| Crystal | Symmetry | Theory | Computed bandgap [eV] |
|---|---|---|---|
| BaSr2NiSi2O8 | P-3m1 | CAM-B3LYP | 8.78 |